Computed values

TiCl4 on a Ge(100)-(2×1) slab whose dimers each hold one OH and one H, with all OH on the same side of the row, coverage 0.78 per nm², intact
functional: RPBE-D3//r2SCAN+rVV10
remark: not checked against measurements
binding energy to the surface (negative if bound): -0.97 eV

CH3 adsorbed on Al-terminated θ-CuAl2(001) precovered with 21.9 Cu per nm², 1.46 nm² cell
functional: RPBE//rev-vdW-DF2
remark: the same calculation in rev-vdW-DF2 missed its lab check on clean surfaces; the surface itself rearranges; the layer rearranges into a lower form than its reference; the layer has a lower arrangement that the search missed; the layer is metastable
ΔE_ads (negative for stable adsorption): -0.62 eV
weakening of adsorption relative to the clean surface (positive if weaker): 1.33 eV

freestanding monolayer h-BN with adsorbed N2, coverage 0.74 per nm², intact
functional: RPBE-D3//r2SCAN+rVV10
remark: not checked against measurements
binding energy to the surface (negative if bound): -0.11 eV

Si3H8 adsorbed on the O-precovered (12.1 nm⁻²), Si-terminated (112) surface of tetragonal MoSi2, 1.24 nm² cell
functional: rev-vdW-DF2
remark: this method missed its lab check on clean surfaces; the surface itself rearranges; the layer has a lower arrangement that the search missed; may include a further rebuilding of the surface
ΔE_ads (negative for stable adsorption): -0.76 eV

AsH3 on fluorinated monoclinic ZrO2(-111) with 18.0 F/nm², coverage 0.75 per nm², intact
functional: rev-vdW-DF2//r2SCAN+rVV10
remark: not checked against measurements; the surface is metastable, as it has a lower form; a bond of the surface opens
binding energy to the surface (negative if bound): -0.39 eV

RuF3 adsorbed on the Al-terminated RuAl(100) surface pre-covered by 11.2 F nm⁻², 1.07 nm² cell
functional: rev-vdW-DF2
remark: this method missed its lab check on clean surfaces; the surface itself rearranges; the layer rearranges into a higher form than its reference, and a lower one may exist
ΔE_ads (negative for stable adsorption): -3.79 eV

AsH3 on Mo(110) bearing a (2×1) half layer of O at threefold sites, coverage 0.89 per nm², intact
functional: rev-vdW-DF2
remark: not checked against measurements; at best metastable, as a reacted form is lower in r2SCAN+rVV10
binding energy to the surface (negative if bound): -0.79 eV

EtCOOH adsorbed on fluorinated monoclinic HfO2(-111), with 18.3 F per nm², coverage 0.76 per nm², intact
functional: HSE06-D3//r2SCAN+rVV10
remark: not checked against measurements; the surface is metastable, as it has a lower form; a bond of the surface opens
binding energy to the surface (negative if bound): -1.54 eV

(2,4-dimethylpentadienyl)(ethylcyclopentadienyl)ruthenium adsorbed on bare Co(0001), coverage 0.68 per nm², intact
functional: rev-vdW-DF2
remark: the same calculation in r2SCAN+rVV10 missed its lab check; partly dissociated, with a bond stretched by over 18%; at best metastable, as a reacted form is lower in r2SCAN+rVV10
binding energy to the surface (negative if bound): -1.74 eV

octafluorocyclobutane adsorbed on a free monolayer of WSe2, coverage 0.66 per nm², intact
functional: HSE06-D3//r2SCAN+rVV10
remark: not checked against measurements
binding energy to the surface (negative if bound): -0.36 eV

CO2 on β-Si3N4(0001) with 6.0 F and 6.0 NH per nm², coverage 0.67 per nm², intact
functional: HSE06-D3//r2SCAN+rVV10
remark: not checked against measurements
binding energy to the surface (negative if bound): -0.23 eV

atomic Cl adsorbed on Si(111), with one CH3 on each top Si atom, coverage 0.87 per nm²
functional: r2SCAN+rVV10
remark: not checked against measurements; the gap nearly closes, so it's sensitive to the cell and method
binding energy to the surface (negative if bound): -1.05 eV
adsorption energy using one-half the total energy of free Cl2 as the zero: 0.26 eV

MeSO3H adsorbed on bare α-MoO3(010), coverage 0.77 per nm², intact
functional: rev-vdW-DF2//r2SCAN+rVV10
remark: not checked against measurements
binding energy to the surface (negative if bound): -0.45 eV

CH3CCH adsorbed on Ru(10-15)
functional: rev-vdW-DF2
remark: this method missed its lab check
ΔE_ads (negative for stable adsorption): -3.24 eV
energy of formation from CH4(g) and H2(g): 1.59 eV

SiF3I adsorbed on Si-terminated TaSi2(10-12)
functional: rev-vdW-DF2
remark: this method missed its lab check
ΔE_ads (negative for stable adsorption): -0.34 eV
reaction energy of formation from gaseous HF, SiH4, HI and H2: -4.77 eV

HF adsorbed on fluorinated MgO(111), with 13.1 bridging F per nm², coverage 1.09 per nm², intact
functional: HSE06-D3//r2SCAN+rVV10
remark: not checked against measurements
binding energy to the surface (negative if bound): -0.16 eV

XeF2 precursor or gas species adsorbed on hydroxylated anatase TiO2(001), terminal OH site density 4.7/nm², coverage 0.78 per nm², intact
functional: ωB97M-V//r2SCAN+rVV10
remark: not checked against measurements; the real surface's reconstruction is left out; at best metastable, as a reacted form is lower in r2SCAN+rVV10
binding energy to the surface (negative if bound): -0.60 eV

amorphous Al2O3 with 7.2 F per nm², with adsorbed HfCl4, coverage 0.90 per nm², intact
functional: RPA@PBEsol//r2SCAN+rVV10
remark: not checked against measurements; one small patch, and a learned potential made the glass; the surface is metastable, as it has a lower form; at best metastable, as a reacted form is lower in r2SCAN+rVV10
binding energy to the surface (negative if bound): -1.16 eV

CH2CCH2/Cu(111)
functional: rev-vdW-DF2
remark: this method missed its lab check
ΔE_ads (negative for stable adsorption): -0.63 eV
energy of formation from CH4(g) and H2(g): 4.08 eV

HMe-amd adsorbed on Ir(111), HMe-amd: N,N'-dimethylacetamidine
functional: RPBE//rev-vdW-DF2
remark: the same calculation in rev-vdW-DF2 missed its lab check
ΔE_ads (negative for stable adsorption): -0.35 eV
ΔEf (vs. CH4(g), NH3(g), H2(g)): 4.97 eV

NMe3 adsorbed on a free monolayer of MoS2, coverage 0.72 per nm², intact
functional: rev-vdW-DF2//r2SCAN+rVV10
remark: not checked against measurements
binding energy to the surface (negative if bound): -0.47 eV

SiH4 adsorbed on Si-terminated ZrSi2(021) (axes c < a < b)
functional: optB88-vdW//rev-vdW-DF2
remark: the same calculation in rev-vdW-DF2 missed its lab check
ΔE_ads (negative for stable adsorption): -0.36 eV

AlMe2(OiPr) adsorbed on amorphous SiO2 with 4.1 Si-CH3 per nm², coverage 0.69 per nm², intact
functional: HSE06-D3//r2SCAN+rVV10
remark: not checked against measurements; one small patch, and a learned potential made the glass; counts from the monomer, though the vapour can be largely dimers
binding energy to the surface (negative if bound): -1.38 eV

adsorbed Al(CH3)F2 on Al-terminated Al3Ti(110)
functional: r2SCAN+rVV10//rev-vdW-DF2
remark: the same calculation in rev-vdW-DF2 missed its lab check
ΔE_ads (negative for stable adsorption): -2.11 eV
formation energy w.r.t. Al(s) + CH4(g) + HF(g) + H2(g): -4.13 eV